FrPbI3 (Cmcm) (temperature: 200) was studied in Boltzmann equation in r²SCAN+rVV10, where its orientation-averaged phonon thermal conductivity at 200 K from r²SCAN Boltzmann transport calculations equals 0.68 W/(m·K), its lowest directional κL at 200 K (r2SCAN, phonon BTE) equals 0.42 W/(m·K), its ratio of κL in the most conductive direction to that in the least conductive at 200 K (Boltzmann transport, r²SCAN) equals 2.27, its mean phonon Γ/ω at 200 K (r2SCAN BTE) equals 3.8 % and its off-diagonal fraction κOD/κL at 200 K (BTE, r2SCAN) equals 13 %.